First-principles data

Task: estimate the HSE06 on r2SCAN geometries result for an H atom (neighbours In at 1.99 Å (which has 4 O), In at 2.00 Å (5 O); nearest O at 2.48 and 2.65 Å) at interstitial H (charge -1; as H on metal; nearest metals In at 2.0 Å, In at 2.0 Å, Zn at 2.4 Å, Zn at 2.9 Å and In at 3.1 Å) in InGaZnO4 in a low-density amorphous state at 5.53 g/cm³ (remark: such values missed their lab check, which had only other elements; a learned potential made the glass; usually not the lowest form at this charge).
Answer: nuclear quadrupole coupling constant C_Q of ²H 0.029 MHz and EFG asymmetry parameter η 0.83

Q: What does transition-state theory on ωB97M-V//r2SCAN+rVV10 give for the reaction B2H6 → B2H5* + H* (opening one of the surface's Si-Si bonds) on H-terminated Si(110) (one H per top-layer Si atom) (10 Pa gas pressure, 1.25 nm² cell) (remark: r2SCAN+rVV10 missed its lab check on sticking probabilities; with estimated vibrations)?
A: The log10[k(250 °C)/s⁻¹] for the adsorbed precursor state reacting is -16.0.

Task: estimate the rev-vdW-DF2//r2SCAN+rVV10 result for Zr(NEtMe)4 adsorbed on bare α-quartz SiO2(0001), closed by siloxane bridges (not dissociated, surface concentration 0.70E14 cm-2) (remark: not checked against measurements).
Answer: energy of adsorption, negative when adsorption is favorable -0.70 eV

Q: What does r2SCAN+rVV10 give for an unsupported (110) slab of rutile TiO2 (space group P42/mnm) containing 4 cation layers (2×1 supercell, 4 HF adsorbed on each surface per 38 Å² cell) (remark: not checked against measurements)?
A: The average bond length of surface F bonded to 1 cation is 1.80 angstrom, the average partial charge (Bader) on surface F attached to 1 cation is -0.64 e, the mean bond distance from surface F to its 2 nearest-neighbor cations is 2.00 angstrom, the average Bader charge on surface F atoms bonded to 2 cations is -0.72 e, the ⟨q_Bader⟩ of surface FH not bound to cations is -0.04 e and the mean bond distance from surface O to its 3 nearest-neighbor cations is 1.96 angstrom.

Q: What does HSE06 give for F on O's site next to N on O's site in HfZrO4 (Pc) (an ordered alloy, in its lowest form at each charge) (remark: not checked against measurements)?
A: The Ω_rel at q = 0 is 2.2 Å³, the biaxial strain coefficient of the formation energy, (001) plane, tensile strain positive, charge state q = 0 is -25 meV/% and the slope of defect formation energy vs. axial tensile strain, uniaxial stress in the [100] direction, q = 0 is 1 meV/%.

Task: estimate the r2SCAN-D4/SMD//B3LYP-D4 result for the aqueous cleavage of the Zn-O bond of Zn(OH)(H2O)2-OGa(OH)2(H2O) (a cluster model of an oxide of In, Ga, Zn or Sn, such as IGZO or ITO) by oxalic acid (3 extra explicit H2O, [etchant] = 1 M, incoming ligand coordinates to the metal first) (remark: this method missed its lab check; includes the metal's uptake of water; the metal may hold too few waters; forms with a further bridge, which can be much lower, were left out).
Answer: ΔG of the reactant complex vs. separated reactants (25 °C) -52.2 kJ/mol, Gibbs free energy of the first transition state (Zn-O bond formation) relative to the separated reactants at 25 °C -42.6 kJ/mol, free energy of intermediate 1 (bond not yet cleaved, new ligand other than water bound to the metal) at 25 °C with respect to the separated reactants -68.0 kJ/mol, ΔG_TS2 relative to the free reactants (Zn-O bond forming, T = 25 °C) -48.5 kJ/mol, ΔG of the second intermediate vs. separated reactants (bond intact, new ligand other than H2O on the metal, 25 °C) -69.2 kJ/mol and third-intermediate free energy relative to infinitely separated reactants (non-water ligand added to the metal, bond still intact, T = 25 °C) -76.4 kJ/mol

Q: What does r2SCAN+rVV10//rev-vdW-DF2 give for the reaction CH3CH2CH2* → CH3CHCH2* + H* on Al-terminated θ-CuAl2(001) (remark: not checked against measurements)?
A: The ΔE_rxn (species adsorbed separately) is 0.11 eV.

Q: What does ωB97M-V//ωB97X-D3(BJ) give for the reactant complex of the gas-phase reaction Si(CH3)3(N(CH3)2) + SiH3OH → Si(CH3)3(OSiH3) + HN(CH3)2 (singlet; second reactant: a molecular model of a lone silanol, in its smallest model; surface modeled: silica) (remark: not checked against measurements)?
A: The enthalpy relative to the separated reactants at 298 K is -36.1 kJ/mol.

Q: What does ωB97M-V//ωB97X-D3(BJ) give for electron-impact ion-pair formation from gas-phase Rh(CO) giving CO⁺ + Rh⁻ (remark: not checked against measurements; unsure, as CCSD(T) disagrees; an atom's spin-orbit lowering may be too small)?
A: The reaction threshold energy from thermochemistry at 0 K is 15.36 eV.

Task: estimate the harmonic transition-state theory on RPBE//rev-vdW-DF2 result for the Langmuir–Hinshelwood step RuF5* + BH2* → RuF4* + BH2F* on Ru(0001) (remark: further bonds break past the saddle).
Answer: common logarithm of the rate constant of the forward reaction in s⁻¹ per site, at 200 °C and unit coverages 7.6, common logarithm of the rate constant of the forward reaction in s⁻¹ per site, at 300 °C and unit coverages 8.5 and common logarithm of the rate constant of the forward reaction in s⁻¹ per site, at 400 °C and unit coverages 9.1

Task: estimate the RPBE-D3//r2SCAN+rVV10 result for Si(OEt)4 adsorbed on fluorinated monoclinic HfO2(-111), with 18.3 F per nm² (not dissociated, surface concentration 0.76E14 cm-2) (remark: not checked against measurements; the surface is metastable, as it has a lower form; a bond of the surface opens).
Answer: energy of adsorption, negative when adsorption is favorable -2.43 eV

Q: What does PBE0-D3(BJ) give for gaseous TaCl5(PMe3)?
A: The dipole moment of the molecule, μ is 6.03 D, the ε_HOMO is -7.92 eV, the calculated energy difference between the LUMO and the HOMO is 4.88 eV, the ZPVE is 319.1 kJ/mol, the standard molar entropy at 298 K is 556 J/(mol K) and the strongest IR band position (harmonic) is 349 cm-1.

Task: estimate the r2SCAN result for an O atom (bonded to 2 In, 1 Ga and 1 Zn; 3.40 Å from the defect) at interstitial H (charge -1; as a hydroxyl; nearest metals Ga at 2.4 Å, Zn at 2.7 Å, Ga at 2.8 Å, Zn at 2.8 Å and Zn at 3.0 Å) in amorphous 3:1:1 indium-gallium-zinc oxide (remark: such values missed their lab check; a learned potential made the glass; it may ionize in a larger cell; metals trap two of the electrons, and in HSE06 such forms are almost never as stable as charge +1; includes a lasting rearrangement of the glass).
Answer: NQCC C_Q for ¹⁷O 3.20 MHz and EFG asymmetry parameter η 0.64

Task: estimate the LDA result for monoclinic P21/c Hf0.5Zr0.5O2 doped with 25% Ge on the cation sites (zero pressure, one Hf12Zr12Ge8O64 SQS) (remark: not checked against measurements; the monoclinic phase is strongly distorted).
Answer: pseudocubic short-axis length 4.978 angstrom, pseudocubic lattice parameter bpc, with apc ≤ bpc ≤ cpc 4.984 angstrom and length of the longest pseudocubic cell edge 5.291 angstrom

Q: What does r2SCAN give for a Cr_Mo center in C11b molybdenum disilicide (remark: not checked against measurements)?
A: The algebraically smallest eigenvalue of Pij, the elastic dipole tensor (positive if the crystal expands) is -6.8 eV, the intermediate principal elastic dipole component (sign convention: positive = expansive) is -5.9 eV and the elastic dipole tensor, max. principal value (> 0 for expansion) is -5.9 eV.

Task: estimate the r2SCAN+rVV10 result for a regular Hf-O bond near the interface of amorphous HfO2 on amorphous SiO2 (2.1 Å into the amorphous HfO2 from interface 1, total charge 0, reaction: among the atoms of Hf-O + H2O, a step that breaks Hf-O, Hf-O, Hf-O and O-H and forms Hf-O, Hf-O, Hf-O, Hf-O, Hf-O and O-H) (remark: one path at one site in one model; not checked against measurements).
Answer: energy of the initial state with respect to the neutral site plus free H2O -0.73 eV and energy of the final state with respect to the neutral site plus free H2O 0.70 eV

Task: estimate the r2SCAN result for an O atom (bonded to 2 In, 1 Ga and 1 Zn; 3.40 Å from the defect) at interstitial H (charge -1; as a hydroxyl; nearest metals Ga at 2.3 Å, In at 2.5 Å, Ga at 2.6 Å, In at 2.8 Å and Ga at 2.9 Å) in amorphous In-Ga-Zn oxide (In:Ga:Zn = 1:2:1) (remark: not checked against measurements; a learned potential made the glass; it may ionize in a larger cell; metals trap two of the electrons, and in HSE06 such forms are almost never as stable as charge +1; includes a lasting rearrangement of the glass; without the cell's charged background, about 0.2 eV higher per unit of positive charge; with the core hole its sign may differ).
Answer: O 1s binding energy shift in the initial-state approximation, relative to the O mean in the pristine film 0.51 eV and initial-state contribution to the O 1s binding energy shift, referenced to the same atom with no defect present -0.07 eV

Q: What does r2SCAN+rVV10 give for monoclinic (P21/c) HfO2 with Ba on 3.12% of the cation sites and compensating vacancies on 1.56% of the O sites (clamped to the polar phase's (001) plane at +1% biaxial strain, in its own lowest orientation, one quasi-random Hf31BaO63 cell)?
A: The cell volume divided by the number of cation sites is 34.67 Å³ and the (σxx + σyy)/2 with z along the plane normal, tensile positive is 3.4 GPa.

Q: What does r2SCAN give for a Si_Ge center in diamond-cubic germanium (neutral charge state)?
A: The Si self-force constant (same in all directions) is 12.3 eV/Å².

Task: estimate the r2SCAN+rVV10 result for a free-standing (010) film of 6 cation layers cut from polar orthorhombic (Pca21) ZrO2 (polar axis c, with 2 × (O added as a peroxide) on each face per 27 Å² cell) (remark: not checked against measurements).
Answer: mid-film polar off-centering as a proportion of bulk, measured along the bulk off-centering direction 100 %, in-plane cation–anion polar displacement magnitude δ∥ at the film center 0.290 angstrom and absolute out-of-plane polar displacement of the cations with respect to the anions at mid-film 0.000 angstrom

Q: What does r2SCAN on HSE06 geometries give for a Co_Ga center in monoclinic gallium oxide (defect charge -1, S = 3/2, Ga position (6 × O, d_avg = 2.00 Å), ~Cs point symmetry)?
A: The sum of Co atomic spin populations is 2.68 electrons, the sum of Ga atomic spin populations is 0.02 electrons and the sum of O atomic spin populations is 0.30 electrons.

Task: estimate the transition-state theory on HSE06-D3(BJ)//r2SCAN+rVV10 result for Mo(CO)6 adsorbed on a full inhibitor layer of isopropanol (bound by iPrOH + OH* → C3H7O* + H2O; 3.6 per nm²), less one molecule per cell, on amorphous Al2O3 with 7.2 OH/nm² (10 Pa gas pressure, 1.11 nm² cell) (remark: not checked against measurements; one patch of a glass that a learned potential made; the slab has a lower form; with estimated vibrations).
Answer: log10(equilibrium coverage) of the molecularly adsorbed species at 250 °C, as a fraction of sites and with reactions neglected -6.7

Task: estimate the LC-ωPBE-D3(BJ)/SMD//B3LYP-D4 result for the aqueous cleavage of the Si-B bond of SiH2(OH)-BH3⁻ (a cluster model of boron-doped silicon) by water (microsolvated by 3 additional waters, in pure water, direct adduct-free channel) (remark: this method missed its lab check; the change with temperature is unreliable).
Answer: common logarithm of the transition-state theory (TST) rate per bond per second in pure water at 80 °C -9.1 and common logarithm of the transition-state theory (TST) rate per bond per second in pure water at 160 °C -6.5

Q: What does HSE06 give for free-standing 2H-MoS2 monolayer containing Ru_Mo beside V_S (remark: such values missed their lab check)?
A: The (0/+) defect level above the top of the valence band is 0.39 eV, the (0/+) defect level below the bottom of the conduction band is 1.83 eV, the vacuum-referenced (+1/0) charge transition level is -5.98 eV, the (−/0) defect level above the top of the valence band is 1.86 eV, the (−/0) defect level below the bottom of the conduction band is 0.36 eV and the vacuum-referenced (0/-1) charge transition level is -4.51 eV.

Task: estimate the scalar-relativistic CCSD(T) result for a single gas-phase pair of neutral Cs and Hf atoms (lowest-energy state found, zero impact parameter, as a function of c.m. collision energy) (remark: not checked against measurements; lacks spin-orbit coupling, which matters here; less sure, as one determinant describes the pair poorly).
Answer: r_min(E = 3 eV) 2.258 angstrom

Q: What does rev-vdW-DF2//r2SCAN+rVV10 give for WF6 adsorbed on bare AlN(10-10) (coverage 1.08 per nm², intact) (remark: not checked against measurements; partly dissociated, with a bond stretched by over 18%; at best metastable, as a reacted form is lower in r2SCAN+rVV10)?
A: The energy of adsorption, negative when adsorption is favorable is -3.51 eV.

Q: What does LAK on r2SCAN geometries give for a Zn atom (bonded to 4 O; to 5 O without the defect; 2.12 Å from the defect) at an O vacancy (charge 0; the missing O was bonded to 4 Zn; nearest metals Zn at 1.7 Å, Zn at 1.8 Å, Zn at 2.0 Å, Zn at 2.1 Å and Zn at 2.8 Å) in amorphous In-Ga-Zn oxide (In:Ga:Zn = 1:1:4) (remark: such values missed their lab check; a learned potential made the glass)?
A: The C_Q(⁶⁷Zn) is 14.8 MHz.

Task: estimate the r2SCAN on r2SCAN+rVV10 geometries result for an unsupported (110) nanosheet of 10 cation layers taken from cubic rock-salt MgO (Fm-3m) (2×2 supercell, 7 H2O adsorbed on each surface per 50 Å² cell) (remark: not checked against measurements; some molecules are loosely bound and turn easily; sensitive to the arrangement of H).
Answer: absolute value of the vacuum-level discontinuity across the film 0.01 eV

Task: estimate the HSE06-D3(BJ)//r2SCAN+rVV10 result for the reaction Ga (second layer) + Si (top layer) → Ga (top layer) + Si (second layer) (direct exchange between the top two layers; the two bonded atoms swap places directly, with no adatom or vacancy to help) on clean Si(001) 2×1 (lateral cell area of 2.36 nm²) (remark: not checked against measurements; a bare dimer is flat rather than buckled in some state; its electronic state is in doubt).
Answer: ΔE‡ 1.41 eV, reverse reaction barrier 1.98 eV and overall activation energy, largest rise from any state to a later one 1.46 eV

Task: estimate the r2SCAN result for an O atom (of a hydroxyl; neighbours Ga at 1.90 Å (which has 5 O), Ga at 2.00 Å (6 O); H at 0.963 Å; 0.96 Å from the defect) at interstitial H (charge -1; as a hydroxyl; nearest metals Ga at 2.4 Å, Ga at 2.4 Å, Ga at 2.5 Å, In at 2.7 Å and In at 2.9 Å) in amorphous 1:4:1 indium-gallium-zinc oxide (remark: such values missed their lab check; a learned potential made the glass; metals trap two of the electrons, and in HSE06 such forms are almost never as stable as charge +1; includes a lasting rearrangement of the glass; the sign means little, as η is near 1).
Answer: NQCC C_Q for ¹⁷O 7.61 MHz and EFG asymmetry parameter η 0.81

Q: What does PBE0-D3(BJ)//ωB97X-D3(BJ) give for the gas-phase dissociative ionization e⁻ + ZnCpCl → ZnCp⁺ + Cl + 2 e⁻ (remark: not checked against measurements)?
A: The reaction threshold energy from thermochemistry at 0 K is 11.87 eV.

Task: estimate the scalar-relativistic CCSD(T) result for a single gas-phase pair of neutral Ag and Os atoms (zero of energy at infinitely separated atoms, lowest electronic state obtained) (remark: not checked against measurements).
Answer: interatomic potential at 0.4 Å 7981.4 eV and interatomic potential at 1 Å 260.9 eV